First-principles data

Within optB88-vdW, Ge on the In site (Ge_{In}) in MgInGaO4 [Imma] (1 of 4 replaced) (remark: doubtful: it includes the strain energy of another functional's geometry) is found to have a substitutional energy of 1.02 eV.